DFT results

We ran r²SCAN+D3(BJ) on a sheet of Sn2PtS4Se2 (C2/m) (2 layers) and found that its CBM depth below vacuum is 5.04 eV.
When a (11-20) slab of Sn2GeSeTe2 (P3m1) (8.5 Å film) is calculated with DFT-PBEsol, the CBM depth below vacuum is 4.08 eV.
We ran DFT-PBE on a freestanding sheet of PtTiSe2STe (remark: doubtful) and found that its CBM depth below vacuum is 4.63 eV.
We ran BLYP on the (110) surface of vacancy-ordered double perovskite Cs2PtBr6 (Fm-3m) (7.5 Å film) and found that its CBM depth below vacuum is 4.52 eV.
We ran r²SCAN+D3(BJ) on a freestanding sheet of GaIn5Se6 (Cm) (1 layer) (remark: doubtful) and found that its CBM depth below vacuum is 4.14 eV.
We ran DFT-PBEsol on the (110) surface of ScAlN2 (P4/mmm) (8.6 Å film) and found that its CBM depth below vacuum is 2.40 eV.
When a (100) slab of TiZrSr2O6 (I4/m) (11.2 Å film) is calculated with DFT-PBE, the CBM depth below vacuum is 3.23 eV.
When a (11-20) slab of InBP2 (R3m) (3.6 Å film) is calculated with r²SCAN+SOC, the CBM depth below vacuum is 4.14 eV.
We ran DFT-PBEsol on a (11-20) slab of AlInAsSb (R3m) (6.6 Å film) and found that its CBM depth below vacuum is 4.61 eV.
We ran HSE06@PBE on a (001) slab of stishovite (SiO2) (P4_2/mnm) (8.1 Å film) and found that its CBM depth below vacuum is 3.83 eV. As measured, SiO2 (amorphous) has an electron affinity of 0.9 eV (300 K, approximate).
When a (11-20) slab of 2H-Ge (10.0 Å film, hydrogen-capped) is calculated with SCAN, the CBM depth below vacuum is 3.33 eV.
We ran DFT-r2SCAN on a (110) slab of K2BrI (P4/mmm) (14.8 Å film) and found that its CBM depth below vacuum is 1.50 eV.
We ran DFT-PBEsol on the (100) surface of LaTaO4 (I-4m2) (10.0 Å film) and found that its CBM depth below vacuum is 3.22 eV.
When a (100) slab of Cd2SeS (Pmn2_1) (8.6 Å film) is calculated with revTPSS, the CBM depth below vacuum is 4.19 eV.
When a sheet of Sn2PtS3Se3 (Cm) (2 layers) is calculated with DFT-PBE (remark: doubtful), the CBM depth below vacuum is 4.92 eV.
We ran PBE+D3 on a freestanding sheet of Tl2O (R-3m) (1 layer) and found that its CBM depth below vacuum is 3.78 eV.
We ran WC on a (010) slab of Ga3InAs4 (Cm) (10.4 Å film) and found that its CBM depth below vacuum is 4.16 eV.
When a freestanding sheet of SnGePBr is calculated with DFT-PBE, the CBM depth below vacuum is 4.33 eV.
When the (001) surface of rutile SnO2 (P42/mnm) (8.0 Å film) is calculated with DFT-PBEsol, the CBM depth below vacuum is 5.92 eV. In the lab, SnO2 (P42/mnm) shows an electron affinity of 4.8 eV.
We ran DFT-PBEsol on a freestanding sheet of SnGeH and found that its CBM depth below vacuum is 4.61 eV.
When the (001) surface of CaCl2-type CaBr2 (Pnnm) (8.6 Å film) is calculated with optB86b-vdW, the CBM depth below vacuum is 2.54 eV.
When a sheet of Ge2TeSe is calculated with DFT-PBE, the CBM depth below vacuum is 3.37 eV.
When a freestanding sheet of TiZnSb2 (R3m) (4 layers) is calculated with optB88-vdW (remark: doubtful), the CBM depth below vacuum is 4.50 eV.
When a sheet of Mo3S4Se2 is calculated with HSE06@PBE, the CBM depth below vacuum is 3.53 eV.
When a (11-20) slab of Ca3S2Se (P-6m2) (8.0 Å film) is calculated with r²SCAN+rVV10, the CBM depth below vacuum is 2.20 eV.
We ran DFT (LDA) on a freestanding sheet of MoW2S5Se (Cm) (2 layers) (remark: doubtful) and found that its CBM depth below vacuum is 4.12 eV.
When the (11-20) surface of ScGaN2 (P3m1) (10.1 Å film) is calculated with DFT-PBEsol, the CBM depth below vacuum is 2.45 eV.
When a (001) slab of B1 ZnO (10.8 Å film) is calculated with HSE06@PBE, the CBM depth below vacuum is 4.24 eV. Experiment gives ZnO (P63mc) an electron affinity of 4.35 eV (approximate).
We ran DFT-HSE06 on a freestanding sheet of SnPbO2 (I-4m2) (2 layers) and found that its CBM depth below vacuum is 2.65 eV.
We ran BLYP on a (11-20) slab of Ga3PAsSb (P3m1) (8.1 Å film) and found that its CBM depth below vacuum is 3.49 eV.
When a (010) slab of CdMg2O3 (Immm) (8.9 Å film) is calculated with rVV10, the CBM depth below vacuum is 3.40 eV.
We ran DFT-PBEsol on a (0001) slab of alpha-Al2O3 (6.6 Å film) and found that its CBM depth below vacuum is 2.07 eV. In experiments on Al2O3 (amorphous), the electron affinity is 3 eV.